Calculated properties

GeO3Sr2 in No. 173 by r2SCAN -> average volume per atom 16.6 Å³/atom